OsK₂RbO₄ (space group I-4m2) by r2SCAN -> theoretical energy gap 0.40 eV
SnTiSe₃ (space group P2₁/m) by r2SCAN+rVV10 -> occupied Se 4p band center relative to the Fermi level -3.40 eV
AuSbP₂O₈ (space group C2/m) by HSE06 -> theoretical energy gap 2.88 eV
GaZnCuRu (space group Pmmm) by r2SCAN -> minimum Cu–Zn interatomic distance 2.55 Å, minimum Ru–Ga interatomic distance 2.55 Å